| compound | system | theory | remark | result |
|---|---|---|---|---|
| clean Cu(111) | reaction [C4H9S]* + HfI4 → I* + [C4H9S]HfI3 at a full inhibitor layer of butanethiol (bound by BuSH → C4H9S* + ½ H2; 6.1 per nm²), 1.48 nm² cell, gas at 10 Pa | transition-state theory on r2SCAN+rVV10 | not checked against measurements; a higher saddle may lie on the way; a surface atom is drawn up, over an unknown barrier; an inhibitor lifts off the surface, over an unknown barrier; from a constrained structure, not a true saddle; includes a rearrangement of the surface; the top may be a constrained point on the way into the layer; with estimated vibrations | log10 of the net rate per site in s⁻¹, ignoring competing reactions (150 °C) -31.4; log10 of the net rate per site in s⁻¹, ignoring competing reactions (250 °C) -25.7; log10 of the net rate per site in s⁻¹, ignoring competing reactions (350 °C) -21.7 |
| amorphous HfO2 with 6.7 OH per 100 Å² of surface | reaction [C2H5O]* + Hf(OtBu)4 → OtBu* + [C2H5O]Hf(OtBu)3 (Hf(OtBu)4 = tetrakis(tert-butoxo)hafnium) at a full inhibitor layer of ethanol (bound by EtOH + OH* → C2H5O* + H2O; 5.9 per nm²), 1.19 nm² cell, gas at 10 Pa | transition-state theory on HSE06-D3(BJ)//r2SCAN+rVV10 | not checked against measurements; crowded by its periodic images; from a constrained structure, not a true saddle; in the adsorbed product the ligand only bridges to the surface; one patch of a glass that a learned potential made; the constraint may raise the top; the separated products may be too high; with estimated vibrations | log10 of the net rate per site in s⁻¹, ignoring competing reactions (150 °C) -33.3; log10 of the net rate per site in s⁻¹, ignoring competing reactions (250 °C) -28.5; log10 of the net rate per site in s⁻¹, ignoring competing reactions (350 °C) -25.3 |
| amorphous Al2O3 with 7.2 OH per 100 Å² of surface | reaction [C4H9O3P]H* + Hf(NMe2)4 → [C4H9O3P]Hf(NMe2)3* + HNMe2 (Hf(NMe2)4 = tetrakis(dimethylamido)hafnium) at a full inhibitor layer of butylphosphonic acid (bound by BuPO3H2 + OH* → PC4H10O3* + H2O; 5.4 per nm²), less one molecule per cell,, 1.11 nm² cell, gas at 10 Pa | transition-state theory on optB88-vdW//r2SCAN+rVV10 | not checked against measurements; an upper limit; one patch of a glass that a learned potential made; the reference layer relaxed to a lower form; the slab has a lower form; with estimated vibrations | log10 of the net rate per site in s⁻¹, ignoring competing reactions (150 °C) 4.1; log10 of the net rate per site in s⁻¹, ignoring competing reactions (250 °C) 4.1; log10 of the net rate per site in s⁻¹, ignoring competing reactions (350 °C) 4.0 |
| bare TiN(100) | reaction [C4H9S]* + Ru(PhEt)(Et-chd) → [C4H9S]Ru(PhEt)* + Et-chd (Ru(PhEt)(Et-chd) = (1-ethyl-1,4-cyclohexadiene)(ethylbenzene)ruthenium) at a full inhibitor layer of butanethiol (bound by BuSH → C4H9S* + ½ H2; 5.6 per nm²), less one molecule per cell,, 1.78 nm² cell, gas at 10 Pa | transition-state theory on r2SCAN+rVV10 | not checked against measurements; from a constrained structure, not a true saddle; its electronic state is in doubt; the final products' energy is unknown; the reference layer relaxed to a lower form; with estimated vibrations | log10 of the net rate per site in s⁻¹, ignoring competing reactions (150 °C) -44.7; log10 of the net rate per site in s⁻¹, ignoring competing reactions (250 °C) -36.4; log10 of the net rate per site in s⁻¹, ignoring competing reactions (350 °C) -30.8 |
| amorphous Si3N4 with 4.3 NH2 and 4.3 NH per nm² | reaction N-H* + MoO2Cl2 → N-MoO2Cl* + HCl at a full inhibitor layer of CF3C2H4SH (bound by CF3C2H4SH + NH2* → C3H4SF3* + NH3; 3.4 per nm²), less one molecule per cell,, 1.16 nm² cell, gas at 10 Pa | transition-state theory on rev-vdW-DF2//r2SCAN+rVV10 | not checked against measurements; a lower path may exist; its edge-sharing tetrahedra may be unusually reactive; one patch of a glass that a learned potential made; the reference layer relaxed to a lower form; the slab has a lower form; with estimated vibrations | log10 of the net rate per site in s⁻¹, ignoring competing reactions (250 °C) -3.6; log10 of the net rate per site in s⁻¹, ignoring competing reactions (400 °C) -3.0; log10 of the net rate per site in s⁻¹, ignoring competing reactions (550 °C) -2.6 |
| amorphous SiO2 with 4.1 OH per 100 Å² of surface | reaction Mo(CO)6 → Mo(CO)5* + CO at a full inhibitor layer of butyl(dimethylamino)dimethylsilane (bound by SiMe2(nBu)(NMe2) + H* → SiC6H15* + C2H7N; 2.1 per nm²), less one molecule per cell,, 1.45 nm² cell, gas at 10 Pa | transition-state theory on r2SCAN+rVV10 | not checked against measurements; one patch of a glass that a learned potential made; the slab has a lower form; with estimated vibrations | log10 of the net rate per site in s⁻¹, ignoring competing reactions (150 °C) -10.3; log10 of the net rate per site in s⁻¹, ignoring competing reactions (250 °C) -8.4; log10 of the net rate per site in s⁻¹, ignoring competing reactions (350 °C) -7.0 |
| clean Ru(0001) | reaction HfCp2Me2 → C12H15Hf* + H* (by C-H scission; HfCp2Me2 = bis(cyclopentadienyl)dimethylhafnium) at a full inhibitor layer of pyridine (bound by pyridine → pyridine*; 2.5 per nm²), 1.57 nm² cell, gas at 10 Pa | transition-state theory on rev-vdW-DF2//r2SCAN+rVV10 | not checked against measurements; assumes that the H is carried off; the inhibitors move aside, over an unknown barrier; with estimated vibrations | log10 of the net rate per site in s⁻¹, ignoring competing reactions (150 °C) -13.8; log10 of the net rate per site in s⁻¹, ignoring competing reactions (250 °C) -11.9; log10 of the net rate per site in s⁻¹, ignoring competing reactions (350 °C) -10.5 |
| amorphous Si2N2O with surface coverages of 1.7 nm⁻² for NH2, 3.4 nm⁻² for OH and 3.4 nm⁻² for NH | reaction N-H* + SiMe3(NMe2) → N-SiMe3* + HNMe2 (SiMe3(NMe2) = (dimethylamino)trimethylsilane), 1.18 nm² cell, gas at 10 Pa | transition-state theory on optB88-vdW//r2SCAN+rVV10 | r2SCAN+rVV10 missed its lab check on sticking probabilities; its edge-sharing tetrahedra may be unusually reactive; one patch of a glass that a learned potential made; the slab has a lower form; with estimated vibrations | log10 of the net rate per site in s⁻¹, ignoring competing reactions (150 °C) -6.9; log10 of the net rate per site in s⁻¹, ignoring competing reactions (250 °C) -6.1; log10 of the net rate per site in s⁻¹, ignoring competing reactions (350 °C) -5.5; log10 of the net rate per site in s⁻¹, ignoring competing reactions (450 °C) -5.1 |
| clean W(110) | reaction MoOF4 → MoF4* + O* at a full inhibitor layer of acetylacetone (enol) (bound by Hacac → C5H7O2* + ½ H2; 2.7 per nm²), less one molecule per cell,, 1.48 nm² cell, gas at 10 Pa | transition-state theory on r2SCAN+rVV10 | not checked against measurements; with estimated vibrations | log10 of the net rate per site in s⁻¹, ignoring competing reactions (250 °C) 4.2; log10 of the net rate per site in s⁻¹, ignoring competing reactions (400 °C) 4.1; log10 of the net rate per site in s⁻¹, ignoring competing reactions (550 °C) 4.0 |
| bare Mo(110) | reaction [C5H7O2]* + Ru(tmm)(CO)3 → [C5H7O2]Ru(tmm)(CO)2* + CO (Ru(tmm)(CO)3 = tricarbonyl(trimethylenemethane)ruthenium) at a full inhibitor layer of acetylacetone (enol) (bound by Hacac → C5H7O2* + ½ H2; 3.3 per nm²), less one molecule per cell,, 1.54 nm² cell, gas at 10 Pa | transition-state theory on optB88-vdW//r2SCAN+rVV10 | not checked against measurements; from a constrained structure, not a true saddle; the constraint may raise the top; with estimated vibrations | log10 of the net rate per site in s⁻¹, ignoring competing reactions (150 °C) -9.7; log10 of the net rate per site in s⁻¹, ignoring competing reactions (250 °C) -8.4; log10 of the net rate per site in s⁻¹, ignoring competing reactions (350 °C) -7.5 |
| amorphous TiO2 with 4.1 OH per 100 Å² of surface | reaction O-[C3H9Si]* + Ru(EtCp)2 → O-Ru(EtCp)* + [C3H9Si]EtCp (Ru(EtCp)2 = bis(ethylcyclopentadienyl)ruthenium) at a full inhibitor layer of (dimethylamino)trimethylsilane (bound by SiMe3(NMe2) + H* → SiC3H9* + C2H7N; 3.4 per nm²), 1.46 nm² cell, gas at 10 Pa | transition-state theory on HSE06-D3(BJ)//r2SCAN+rVV10 | not checked against measurements; a higher saddle may lie on the way; one patch of a glass that a learned potential made; with estimated vibrations | log10 of the net rate per site in s⁻¹, ignoring competing reactions (150 °C) -46.0; log10 of the net rate per site in s⁻¹, ignoring competing reactions (250 °C) -37.5; log10 of the net rate per site in s⁻¹, ignoring competing reactions (350 °C) -31.7 |
| amorphous MoO3 with an OH density of 4.1 nm⁻², as a model of native Mo oxide | reaction OH* + EtOH → OEt* + H2O (EtOH = ethanol), 1.46 nm² cell, gas at 10 Pa | transition-state theory on r2SCAN+rVV10 | this method missed its lab check on sticking probabilities; one patch of a glass that a learned potential made | log10 of the net rate per site in s⁻¹, ignoring competing reactions (150 °C) 1.5; log10 of the net rate per site in s⁻¹, ignoring competing reactions (250 °C) 1.5; log10 of the net rate per site in s⁻¹, ignoring competing reactions (350 °C) 1.2; log10 of the net rate per site in s⁻¹, ignoring competing reactions (450 °C) 1.0 |
| hydroxylated m-ZrO2(-111), bridging OH coverage 4.5 nm⁻² | reaction O-[C3H9Si]* + MoO2Cl2 → O-MoO2Cl* + [C3H9Si]Cl at a full inhibitor layer of (dimethylamino)trimethylsilane (bound by SiMe3(NMe2) + H* → SiC3H9* + C2H7N; 3.0 per nm²), less one molecule per cell,, 1.33 nm² cell, gas at 10 Pa | transition-state theory on r2SCAN+rVV10 | not checked against measurements; with estimated vibrations | log10 of the net rate per site in s⁻¹, ignoring competing reactions (250 °C) 0.1; log10 of the net rate per site in s⁻¹, ignoring competing reactions (400 °C) 2.4; log10 of the net rate per site in s⁻¹, ignoring competing reactions (550 °C) 1.8 |
| clean Co(0001) | reaction SiMe2(NMe2)2 → C6H17N2Si* + H* (by C-H scission; SiMe2(NMe2)2 = bis(dimethylamino)dimethylsilane), 0.84 nm² cell, gas at 10 Pa | transition-state theory on r2SCAN+rVV10 | this method missed its lab check on sticking probabilities; assumes that the H is carried off; crowded by its periodic images | log10 of the net rate per site in s⁻¹, ignoring competing reactions (150 °C) 4.3; log10 of the net rate per site in s⁻¹, ignoring competing reactions (250 °C) 3.9; log10 of the net rate per site in s⁻¹, ignoring competing reactions (350 °C) 2.8; log10 of the net rate per site in s⁻¹, ignoring competing reactions (450 °C) 2.0 |
| Cu2O(100) model of the Cu native oxide, with 5.6 bridging OH sites per nm² | reaction C4H12NOSi* + H2O → C4H13NOSi + OH* at a full inhibitor layer of bis(dimethylamino)dimethylsilane (bound by SiMe2(NMe2)2 + H* → SiC4H12N* + C2H7N; 1.4 per nm²), 1.43 nm² cell, gas at 10 Pa | transition-state theory on rev-vdW-DF2//r2SCAN+rVV10 | r2SCAN+rVV10 missed its lab check on layers' densities and losses; the saddle may be that of another motion | log10 of the net rate per site in s⁻¹, ignoring competing reactions (150 °C) -9.1; log10 of the net rate per site in s⁻¹, ignoring competing reactions (250 °C) -7.0; log10 of the net rate per site in s⁻¹, ignoring competing reactions (350 °C) -5.6; log10 of the net rate per site in s⁻¹, ignoring competing reactions (450 °C) -4.5 |
| amorphous-like RuO2 layer on Ru(0001) with 3.8 surface OH per nm² (modelling Ru's native oxide) | reaction Ru(tmm)(CO)3 → Ru(tmm)(CO)2* + CO (Ru(tmm)(CO)3 = tricarbonyl(trimethylenemethane)ruthenium) at a full inhibitor layer of (dimethylamino)trimethylsilane (bound by SiMe3(NMe2) + H* → SiC3H9* + C2H7N; 2.5 per nm²), less one molecule per cell,, 1.57 nm² cell, gas at 10 Pa | transition-state theory on optB88-vdW//r2SCAN+rVV10 | not checked against measurements; from a constrained structure, not a true saddle; its electronic state is in doubt; one patch of a glass that a learned potential made; the true top may be higher; with estimated vibrations | log10 of the net rate per site in s⁻¹, ignoring competing reactions (150 °C) -5.9; log10 of the net rate per site in s⁻¹, ignoring competing reactions (250 °C) -5.0; log10 of the net rate per site in s⁻¹, ignoring competing reactions (350 °C) -4.4 |
| amorphous Ta2O5 with 4.7 OH per 100 Å² of surface | reaction [C2H3O2]H* + Hf(NMe2)4 → [C2H3O2]Hf(NMe2)3* + HNMe2 (Hf(NMe2)4 = tetrakis(dimethylamido)hafnium) at a full inhibitor layer of acetic acid (bound by AcOH + OH* → C2H3O2* + H2O; 3.9 per nm²), less one molecule per cell,, 1.27 nm² cell, gas at 10 Pa | transition-state theory on HSE06-D3(BJ)//r2SCAN+rVV10 | not checked against measurements; one patch of a glass that a learned potential made; the slab has a lower form; with estimated vibrations | log10 of the net rate per site in s⁻¹, ignoring competing reactions (150 °C) 4.0; log10 of the net rate per site in s⁻¹, ignoring competing reactions (250 °C) 2.3; log10 of the net rate per site in s⁻¹, ignoring competing reactions (350 °C) 0.9 |